{"compound": "C₂₀H₁₈", "space_group": "C2", "system": "+1.2% biaxial strain in the (001) plane", "method": "rVV10", "computed minimum vertical band gap [eV]": 3.028}
{"compound": "SrO₂", "space_group": "Pnma", "system": "-0.8% biaxial strain in the (001) plane", "expt.": "unstrained SrO2 (I4/mmm): density = 4.78 g/cm³", "method": "DFT (PBEsol)", "cell parameter a [Å]": 8.116, "unit-cell parameter b [Å]": 4.829, "cell parameter along the c axis [Å]": 5.218, "ρ_calc [g/cm³]": 3.885, "average nearest-neighbor distance [Å]": 1.819, "shortest O–X distance (X in the first shell) [Å]": 1.486}